Computed values

formula, symmetry, theory, surface energy [J/m2]
Cr1 F6 Li1 (011) surface, "P-1, no. 2", r2SCAN+U+rVV10, 0.2